DFT results

Ba3Ge4 (Immm), (010) surface, 12.4 Å film by HISS => mean density of states in a window of roughly ±0.2 eV centred on E<sub>F</sub> 0.350 states/eV per atom
intermetallic Sr<sub>2</sub>Ag<sub>3</sub>InBi<sub>4</sub> (#21), Pd<sub>Ag</sub> (4-fold site), 1-in-9 replacement by DFT-PBEsol => mean density of states in a window of roughly ±0.4 eV centred on E<sub>F</sub> 0.324 states/eV per atom
CuPS (#62), C<sub>P</sub>, 1-in-8 replacement by MS1 => mean density of states in a window of roughly ±0.4 eV centred on E<sub>F</sub> 0.219 states/eV per atom
calcium-intercalated graphite (CaC<sub>6</sub>), (10-10) slab, 5.0 Å thin film by hybrid DFT (HSE06) => calculated E<sub>g</sub> 0.00 eV [experiment: bulk CaC6 (R-3m): band gap 0 eV (a metal, no gap)]
lanthanum lead iodide (La<sub>2</sub>PbI<sub>2</sub>) (#164), sheet, number of layers: 3 by optB86b-vdW => calculated minimum direct energy gap 0.305 eV
intermetallic Mg<sub>2</sub>FeGa<sub>3</sub> (#63), (010) slab, 8.5 Å thin film by hybrid DFT (HSE06) => vacuum work function 3.77 eV
chalcopyrite magnesium silicon phosphide by hybrid DFT (HSE06) => calculated widest gap in the density of states around E<sub>F</sub> 2.002 eV, calculated HOMO-LUMO gap 2.002 eV [experiment: band gap 2.03 eV (chalcopyrite)]
BiSbSTeSe (#8) by PET-OMat-S+D3(BJ) (machine-learned potential) => V/N 28.6 A^3/atom
Sb<sub>2</sub>SeTe<sub>2</sub> (#12), sheet, number of layers: 2 by SCAN+rVV10 => ionization potential (IP) 5.01 eV
Rb<sub>2</sub>Ag<sub>2</sub>CdHgSe<sub>4</sub> (#21) by DFT-PBEsol => bulk elastic modulus 28 GPa
manganese cobalt oxide (MnCoO<sub>4</sub>) (#74), (110) slab, 4.0 Å thin film by r²SCAN+rVV10 (remark: doubtful: it includes the strain energy of another functional's geometry) => specific surface energy 1.36 J m⁻²
intermetallic La<sub>4</sub>NiGa<sub>3</sub> (#25) by hybrid DFT (HSE06) => mean density of states in a window of roughly ±0.4 eV centred on E<sub>F</sub> 0.737 states/eV per atom